[hybrid DFT (HSE06)] Li4CuAlSe4 in P-1, no. 2: calculated E_g^dir = 3.29 eV